one cesium atom on free-standing graphene with a double vacancy whose 4 edge atoms are replaced by oxygen / RPBE on r2SCAN+rVV10 geometries (remark: not checked against measurements) / through-plane migration barrier across the sheet from the landing site 5.72 eV
one Sb atom on free-standing nanoporous graphene with a F-terminated one-ring pore (6 C atoms removed, 6 rim atoms each bonded to one F) / RPBE on r2SCAN+rVV10 geometries (remark: not checked against measurements; a trap on the path costs more to leave; the highest hop lies on one face, not in the crossing; assumes that the spin changes freely) / through-plane migration barrier across the sheet from the landing site 1.86 eV